First-principles data

CaSbF5 in C2/c by r²SCAN shifted to the HSE06 gap → static refractive index n(0) 1.51, high-frequency dielectric constant ε_∞ 2.29, RI at 589 nm 1.53, zero-frequency electronic birefringence Δn(0) 0.057, birefringence at 589 nm 0.063, Abbe number V_d 43
Li₂Co(PO₄)F in Pnma, No. 62 by r²SCAN+U shifted to the HSE06 gap → static refractive index n(0) 1.63, high-frequency dielectric constant ε_∞ 2.65, RI at 589 nm 1.64, zero-frequency electronic birefringence Δn(0) 0.003, birefringence at 589 nm 0.004, Abbe number V_d 67
Am₄Zr₃TiO₁₄ in R3̄m, No. 166 by r²SCAN shifted to the HSE06 gap → static refractive index n(0) 2.14, high-frequency dielectric constant ε_∞ 4.58, RI at 589 nm 2.22, zero-frequency electronic birefringence Δn(0) 0.010, birefringence at 589 nm 0.006, Abbe number V_d 16
Rb₂PdI₂Cl₂ in Pmm2, No. 25 by r²SCAN+rVV10 shifted to the HSE06 gap → static refractive index n(0) 1.87, high-frequency dielectric constant ε_∞ 3.49, RI at 589 nm 1.97, zero-frequency electronic birefringence Δn(0) 0.308, birefringence at 589 nm 0.426, photon energy hν at the 1 per micron onset of direct absorption 2.76 eV